Simulation summary

Task: estimate the PBEsol result for MoO12W3 (space group P4/mmm, #123) (shear strain of +3.38% between the [100] and [001] directions).
Answer: strain-induced change in total energy 3.328 meV/atom and shear stress 2.293 GPa

Q: What does PET-OMat-S (machine-learned potential) give for Pb3Se2Te (space group C2/m, #12) (-1% (001) biaxial strain)?
A: The strain-induced change in total energy is 1.305 meV/atom and the mean biaxial stress (tension positive) is -0.656 GPa.

Q: What does PBEsol give for BiMn (space group P6_3/mmc, #194) (+1.2% (0001) biaxial strain) (remark: doubtful)?
A: The strain-induced change in total energy is 2.338 meV/atom.

Task: estimate the PET-OMat-S (machine-learned potential) result for CGe2Si2Sn (space group P3m1, #156) (-1% uniaxial strain parallel to [0001]).
Answer: strain-induced change in total energy 0.692 meV/atom and uniaxial stress (tension positive) -1.134 GPa

Task: estimate the PET-OMAD-S (machine-learned potential) result for Ge4Si3Sn (space group Amm2, #38) (+2.4% (001) biaxial strain).
Answer: strain-induced change in total energy 7.954 meV/atom and mean biaxial stress (tension positive) 2.285 GPa

Q: What does PBE give for a sheet of MoReS4 (-0.8% biaxial strain in its plane)?
A: The strain-induced change in total energy is 1.274 meV/atom and the mean in-plane 2D stress (positive = tensile) is -0.878 N/m.

Task: estimate the PET-OMat-S (machine-learned potential) result for Fe2Ni5Pt (space group Pmm2, #25) (+3% strain along [001], no Poisson relaxation).
Answer: strain-induced change in total energy 8.024 meV/atom and uniaxial stress (tension positive) 7.247 GPa

Q: What does CHGNet 0.3.0 (machine-learned potential) give for cubic BaO3Ti (under biaxial strain of +3% in the (110) plane, other dimensions fixed)?
A: The strain-induced change in total energy is 26.64 meV/atom and the mean biaxial stress (tension positive) is 10.36 GPa.

Task: estimate the PBE result for KLaO6Ti2 (space group Pmm2, #25) (-2.4% uniaxial strain parallel to [001]).
Answer: strain-induced change in total energy 2.140 meV/atom and uniaxial stress (tension positive) -2.284 GPa

Q: What does PET-OMat-S+D3(BJ) (machine-learned potential) give for MgSe2Zn (space group P6_3mc, #186) (+1.2% (0001) biaxial strain)?
A: The strain-induced change in total energy is 2.159 meV/atom and the mean biaxial stress (tension positive) is 1.154 GPa.

Task: estimate the BLYP result for Ti2Nb2VN5 (space group I4mm) (+2% biaxial strain in the (100) plane, other dimensions held) (remark: doubtful).
Answer: strain-induced change in total energy 14.24 meV/atom

Q: What does MACE-MPA-0 (machine-learned potential) give for LaO6Pb2Ta (space group C2/m, #12) (-3% (001) biaxial strain)?
A: The strain-induced change in total energy is 13.73 meV/atom and the mean biaxial stress (tension positive) is -4.810 GPa.

Task: estimate the PBEsol result for BaO6PbTi2 (space group P4/mmm, #123) (under biaxial strain of +2% in the (110) plane, other dimensions fixed).
Answer: strain-induced change in total energy 12.43 meV/atom and mean biaxial stress (tension positive) 8.043 GPa

Task: estimate the rigid-ion Morse (force field) result for sillimanite (Al2O5Si) (space group Pnma, #62) (-1.5% (100) biaxial strain).
Answer: strain-induced change in total energy 4.676 meV/atom and mean biaxial stress (tension positive) -5.042 GPa

Q: What does PBEsol give for AgAlNa4Sn2 (space group C2/m, #12) (-1% uniaxial strain parallel to [001])?
A: The strain-induced change in total energy is 0.459 meV/atom and the uniaxial stress (tension positive) is -0.461 GPa.

Task: estimate the PET-OMAD-S (machine-learned potential) result for GeSi13 (space group R3m, #160) (+1% (0001) biaxial strain).
Answer: strain-induced change in total energy 2.335 meV/atom and mean biaxial stress (tension positive) 1.837 GPa

Q: What does PET-OMat-S (machine-learned potential) give for CoO5SrY2 (space group Immm, #71) (-1.2% (001) biaxial strain)?
A: The strain-induced change in total energy is 2.902 meV/atom and the mean biaxial stress (tension positive) is -2.865 GPa.

Q: What does CHGNet 0.3.0 (machine-learned potential) give for Hf3O8W (space group Pmmm, #47) (under biaxial strain of +3% in the (001) plane, other dimensions fixed)?
A: The strain-induced change in total energy is 29.33 meV/atom and the mean biaxial stress (tension positive) is 13.87 GPa.

Q: What does SevenNet-l3i5 (machine-learned potential) give for Co4Pd (space group Cmcm, #63) (+3% strain along [100], no Poisson relaxation)?
A: The strain-induced change in total energy is 8.912 meV/atom and the uniaxial stress (tension positive) is 7.522 GPa.

Task: estimate the PBE result for AsGa4Sb3 (space group Amm2, #38) (+1% uniaxial strain parallel to [010]).
Answer: strain-induced change in total energy 0.704 meV/atom and uniaxial stress (tension positive) 0.786 GPa

Q: What does LDA give for Zn8S7Se (space group P3m1) (+2% uniaxial strain along [0001])?
A: The strain-induced change in total energy is 2.685 meV/atom and the uniaxial stress (tension positive) is 2.577 GPa.

Task: estimate the MEAM (force field) result for Co3Mn (space group Pm-3m, #221) (+0.5% (001) biaxial strain).
Answer: strain-induced change in total energy 0.397 meV/atom and mean biaxial stress (tension positive) 1.129 GPa

Q: What does PET-OMAD-S+D3(BJ) (machine-learned potential) give for Li4AlGa3O8 (space group P1) (+1.2% biaxial strain in the (001) plane)?
A: The strain-induced change in total energy is 1.586 meV/atom and the mean biaxial stress (tension positive) is 2.067 GPa.

Task: estimate the PET-OMAD-S (machine-learned potential) result for N2TiZr (space group P3m1, #156) (+0.5% (0001) biaxial strain).
Answer: strain-induced change in total energy 0.639 meV/atom and mean biaxial stress (tension positive) 1.913 GPa